formula	symmetry	functional	Vickers hardness HV from an empirical formula [GPa]	isotropic aggregate VP [km/s]	shear sound speed (polycrystalline) [km/s]	elastic-constant Debye temperature TD [K]
In₄AsN₃	P4̄3m	PET-MAD-S 1.6 (machine-learned potential)	6.253	4.963	2.519	318.8
ordered In₀.₂Ga₀.₂Al₀.₆As	Cm	DFT-PBEsol	5.589	5.128	2.881	331.6
In4As3Sb	P-43m	DFT-PBEsol	3.565	3.844	2.052	220.0
Si₆C₃SnGe₂	Cm	DFT-PBE	10.91	7.158	4.336	556.3
InAlGaN₃	Cc	DFT-PBEsol	13.57	7.157	3.957	569.7
Ga₃Al₃As₃Sb₂P	P31m	DFT-PBEsol	5.640	5.072	2.873	329.1
ordered InSb₀.₂₅P₀.₇₅	P4̄3m	MACE-MPA-0 (machine-learned potential)	3.508	4.300	2.189	238.1
ordered AlAs₀.₇₅P₀.₂₅	P4̄3m	DFT-PBEsol	6.187	6.206	3.477	409.5
Al₅InSbAs₄P	Cm	DFT-PBEsol	5.283	5.325	2.947	338.3
Ge₇C	P4̄3m	GFN1-xTB (tight binding)	5.468	5.098	2.670	320.9
AlGa₂B₃N₆	Cm	DFT-PBEsol	20.92	9.653	5.462	888.6
In₅GaP₆	P31m	DFT-PBE	5.028	4.847	2.715	306.0
In₂GaB₃Al₂P₈	Pm	DFT-PBEsol	8.526	6.830	3.902	495.1